Computed values

| Compound | Case | Theory | Remark | Intensity-weighted band center in the harmonic approximation [1/cm] |
|---|---|---|---|---|
| α-cristobalite SiO2(101) with 4.9 single silanols per nm² | band of the bend of OH bonded to Si (mixed with the Si-O stretch of OH bonded to Si; motion of the slab's own bonds; 6 modes per cell) at the reacting site after the step O-SiMe3* + WF6 → O-WF5* + SiMe3F (earlier: SiMe3(NMe2) binds at O-H and loses NMe2 as HNMe2), 1.6 nm² cell | PBEsol | such values missed their lab check in r2SCAN+rVV10; the product may have lower forms | 873 |